Calculated properties

Rb3Nb2Br9 [P63/mmc] | r2SCAN+rVV10 | largest spin moment within a sphere 0.59 μB | best other order less best altermagnet -169 meV per magnetic atom
Ta2MoMn [Fm-3m] | r²SCAN | mean Bader basin volume (Ta) 15.2 Å³ | mean Bader basin volume (Mo) 17.6 Å³ | mean Bader basin volume (Mn) 14.0 Å³
Ba2RhAu [P21/m] | r²SCAN | plasma frequency 1.54 eV | rms Fermi velocity 4.13 ×10⁵ m/s | resistivity times mean free path 91.0 ×10⁻¹⁶ Ω m² | lowest plasma frequency 1.16 eV | highest plasma frequency 2.04 eV | resistivity times mean free path along best axis 53.4 ×10⁻¹⁶ Ω m²
Cs2LiCeF6 [Fm-3m] | HSE06 | calculated least direct gap 5.09 eV